Simulation summary

Crystal & Symmetry & Functional & Result \\
\hline
Ga$_5$N$_2$Sb$_3$ & Cm, no. 8 & DFT (r2SCAN) & average distance from N to its 4 nearest neighbors 2.104 angstrom \\
Th4PNAs2O2 & Pm & DFT (PBEsol) & average distance from N to its 4 nearest neighbors 2.453 angstrom; average distance from P to its 4 nearest neighbors 2.642 angstrom \\